DFT results

formula, case, method, remark, thermodynamically stable charge state for E_F at the GaN valence band maximum [e], "favored charge state under n-type-limit conditions, E_F = E_C of GaN [e]"
H_i at the SiO2/GaN interface for both polarities of GaN, "3.9 Å from interface 2 into the amorphous SiO2 layer, N-polar GaN(000-1) in contact with a-SiO2, +1 charge state bonded to 1 O, -1 charge state bonded to 1 Ga", TASK, one site in one model; shallow levels aren't counted; probably a metastable form, 1, -1
oxygen vacancy (V_O) in the vicinity of the Al2O3/GaN(0001) interface, "Al2O3/GaN interface #2 (N-polar, (000-1)), 1.1 Å on the amorphous Al2O3 side, bonded to 3 Al", HSE06, one site in one model; shallow levels aren't counted; a nearby site is lower; a lower state of another sort isn't counted; the defect moves or rebonds away from this site; a lower structure may be missing, 2, 0.00